Calculated properties

Ti4Cr4C3N in I4mm by GGA-PBEsol -> V/N 10 Å3/atom
SrNi2In3 in P6/mmm by LAK -> density of states within about 0.2 eV of the Fermi energy 0.696 states/eV per atom
CdAsO2Cl in P21/m by r2SCAN+D4 -> ΔE_f -1.3 eV/atom
CdSe in R3m, on the lattice of CdS by MS-B86bl -> calculated direct band gap 1.109 eV [measured: unstrained CdSe (hexagonal, P63mc): band gap = 1.7 eV]
SrVF6 in R-3m, -1% biaxial strain in the (11-20) plane by HSE (remark: doubtful: the cells may differ in a second way, such as a distortion that only some of them made, so their differences needn't come from the stated change) -> calculated band-gap energy 3.2 eV
Li2BeGeSe4 in I-4 by GGA-PBEsol -> Debye temperature from elastic constants 258.6 K
HgCuSTe in R3m by MACE-MPA-0 (machine-learned potential) -> Hill shear modulus 10.17 GPa, VRH Young's modulus 28.28 GPa, c11 52.62 GPa, c12 31.85 GPa, c13 35.18 GPa, c33 90.89 GPa
Sr4Y3Sc5O16 in Pm by HSE -> CBM effective mass 0.78 m_0